Calculated properties

Calculations on Na<sub>2</sub>BiScO<sub>4</sub> (P2/m, No. 10) with r2SCAN yield a conduction-band effective mass along b of 0.76 m₀, an electron effective mass at 11° from the c axis of 2.8 m₀ and a m<sub>e</sub>* (11° from a*) of 9.0 m₀.
With r2SCAN+rVV10, we obtain for C18H13FO2 (P21) an electron effective mass at 11° from the c axis of 13 m₀, a conduction-band effective mass along b of 16 m₀ and a m<sub>e</sub>* (11° from a*) of 47 m₀.
With r2SCAN, we obtain for BaAgZrF<sub>7</sub> (Pnma, No. 62) a conduction-band effective mass along b of 0.66 m₀, an electron effective mass m<sub>e</sub>* along the c direction of 0.75 m₀ and a conduction-band effective mass along a of 0.79 m₀.
Calculations on cesium diuranate (C2/m, No. 12) with r2SCAN yield a conduction-band effective mass along a of 2.3 m₀ and a conduction-band effective mass along b of 2.6 m₀.
Calculations on aluminum selenide (Pnma, No. 62) with r2SCAN yield a conduction-band effective mass along a of 0.48 m₀, a conduction-band effective mass along b of 0.77 m₀ and an electron effective mass m<sub>e</sub>* along the c direction of 1.6 m₀.
Calculations on silver gallium oxide (I-42d, No. 122) with r2SCAN yield an effective mass of electrons in the (001) plane of 0.23 m₀ and an electron effective mass m<sub>e</sub>* along the c direction of 0.21 m₀.
With r2SCAN+rVV10, we obtain for RbNaAg<sub>2</sub>Se<sub>2</sub> (P-3m1, No. 164) an effective mass of electrons in the (001) plane of 0.077 m₀ and an electron effective mass m<sub>e</sub>* along the c direction of 0.29 m₀.
With r2SCAN+rVV10, we obtain for C<sub>18</sub>H<sub>20</sub>CdN<sub>6</sub>O<sub>8</sub> (P-1, No. 2) a m<sub>e</sub>* (14° from a*) of 4.3 m₀ and an electron effective mass m<sub>e</sub>* (14° off the b-axis) of 13 m₀.
With r2SCAN, we obtain for K3EuSb2O6 (P-3m1, No. 164) an effective mass of electrons in the (001) plane of 5.0 m₀ and an electron effective mass m<sub>e</sub>* along the c direction of 34 m₀.
With r2SCAN+rVV10, we obtain for Rb<sub>3</sub>Ce<sub>2</sub>TbS<sub>6</sub> (C2/m, No. 12) an electron m* at 3° relative to the a–b plane normal of 0.92 m₀ and an effective mass of electrons in the plane perpendicular to that direction of 1.1 m₀.
With r2SCAN+rVV10, we obtain for Fr<sub>2</sub>RhO<sub>3</sub> (Cmcm, No. 63) an electron effective mass m<sub>e</sub>* along the c direction of 30 m₀.
Calculations on Rb<sub>2</sub>NpI<sub>4</sub>Cl<sub>2</sub> (C2/m, No. 12) with r2SCAN+rVV10 yield a conduction-band effective mass along a of 8.5 m₀ and a conduction-band effective mass along b of 17 m₀.
Calculations on Cs<sub>2</sub>KCu<sub>3</sub>P<sub>2</sub> (R-3m, No. 166) with r2SCAN+rVV10 yield an effective mass of electrons in the (001) plane of 0.74 m₀ and an electron effective mass m<sub>e</sub>* along the c direction of 0.67 m₀.
With r2SCAN+rVV10, we obtain for KMgAuSe<sub>2</sub> (Cmme, No. 67) an electron effective mass m<sub>e</sub>* along the c direction of 0.31 m₀, a conduction-band effective mass along b of 0.34 m₀ and a conduction-band effective mass along a of 0.49 m₀.
Calculations on Tl<sub>2</sub>CdPuSe<sub>4</sub> (P2/m, No. 10) with r2SCAN+rVV10 yield a m<sub>e</sub>* (11° from [100]) of 3.0 m₀, a conduction-band effective mass along b of 7.2 m₀ and an electron m* at 11° relative to the a–b plane normal of 10 m₀.
Calculations on FeVO<sub>4</sub>·H<sub>2</sub>O (P-1, No. 2) with r2SCAN+U yield a m<sub>e</sub>* (12° from [011]) of 11 m₀ and a m<sub>e</sub>* (3° from [01−1]) of 15 m₀.
Calculations on Na<sub>2</sub>PbV<sub>2</sub>O<sub>7</sub> (R32, No. 155) with r2SCAN yield an effective mass of electrons in the (001) plane of 6.7 m₀ and an electron effective mass m<sub>e</sub>* along the c direction of 4.2 m₀.
Calculations on Gd(NO<sub>3</sub>)(OH)<sub>2</sub> (P2<sub>1</sub>, No. 4) with r2SCAN+rVV10 yield a conduction-band effective mass along b of 4.3 m₀.
With r2SCAN+rVV10, we obtain for Na2Ba3PaS6 (C2/m) a m<sub>e</sub>* (4° from [100]) of 0.58 m₀, a conduction-band effective mass along b of 0.85 m₀ and an electron m* at 4° relative to the a–b plane normal of 0.89 m₀.
With r2SCAN, we obtain for Sr<sub>2</sub>GaIrO<sub>6</sub> (P2<sub>1</sub>/c, No. 14) an electron m* at 9° relative to the a–b plane normal of 2.1 m₀, a m<sub>e</sub>* (9° from [100]) of 2.8 m₀ and a conduction-band effective mass along b of 3.1 m₀.
With r2SCAN, we obtain for SrZn<sub>2</sub>WN<sub>4</sub> (I-42m, No. 121) an effective mass of electrons in the (001) plane of 1.2 m₀ and an electron effective mass m<sub>e</sub>* along the c direction of 0.41 m₀.
With r2SCAN+U, we obtain for NaCo2F6 (C2/m, No. 12) a conduction-band effective mass along a of 9.0 m₀, an electron effective mass m<sub>e</sub>* along the c direction of 17 m₀ and a conduction-band effective mass along b of 49 m₀.
With r2SCAN+U, we obtain for Ca<sub>5</sub>Cr<sub>3</sub>O<sub>12</sub>Cl (P6<sub>3</sub>, No. 173) an effective mass of electrons in the (001) plane of 48 m₀ and an electron effective mass m<sub>e</sub>* along the c direction of 7.4 m₀.
Calculations on CsTlBeF4 (P21/m) with r2SCAN yield a conduction-band effective mass along b of 0.44 m₀, a m<sub>e</sub>* (3° from [100]) of 0.57 m₀ and an electron m* at 3° relative to the a–b plane normal of 3.8 m₀.
Calculations on DyZn3P3 (P63/mmc) with r2SCAN yield an effective mass of electrons in the (001) plane of 0.37 m₀ and an electron effective mass m<sub>e</sub>* along the c direction of 1.8 m₀.
With r2SCAN, we obtain for Li<sub>2</sub>PmCoH<sub>8</sub> (P-3m1, No. 164) an effective mass of electrons in the (001) plane of 0.83 m₀ and an electron effective mass m<sub>e</sub>* along the c direction of 0.47 m₀.
With r2SCAN, we obtain for Y<sub>4</sub>GaSbS<sub>9</sub> (Aea2, No. 41) a conduction-band effective mass along b of 1.9 m₀, an electron effective mass m<sub>e</sub>* along the c direction of 3.0 m₀ and a conduction-band effective mass along a of 8.4 m₀.
With r2SCAN+rVV10, we obtain for Zn<sub>2</sub>AuGaTe<sub>4</sub> (I-42m, No. 121) an effective mass of electrons in the (001) plane of 0.077 m₀ and an electron effective mass m<sub>e</sub>* along the c direction of 0.081 m₀.
With r2SCAN+rVV10, we obtain for BaSnS<sub>2</sub> (Pmn2<sub>1</sub>, No. 31) an electron effective mass m<sub>e</sub>* along the c direction of 0.25 m₀, a conduction-band effective mass along a of 0.27 m₀ and a conduction-band effective mass along b of 8.5 m₀.
Calculations on MnVF<sub>4</sub> (Cmmm, No. 65) with r2SCAN+U yield an electron effective mass m<sub>e</sub>* along the c direction of 0.54 m₀, a conduction-band effective mass along a of 0.56 m₀ and a conduction-band effective mass along b of 0.58 m₀.
With r2SCAN, we obtain for LaTaPt2Sn2 (Pmn21) a conduction-band effective mass along a of 0.73 m₀, an electron effective mass m<sub>e</sub>* along the c direction of 0.76 m₀ and a conduction-band effective mass along b of 0.89 m₀.
Calculations on Y<sub>12</sub>Si<sub>5</sub>S<sub>28</sub> (P1, No. 1) with r2SCAN yield a m<sub>e</sub>* (8° from [1−1−1]) of 1.4 m₀, a m<sub>e</sub>* (20° from [11−1]) of 1.9 m₀ and a m<sub>e</sub>* (9° from [1−11]) of 4.6 m₀.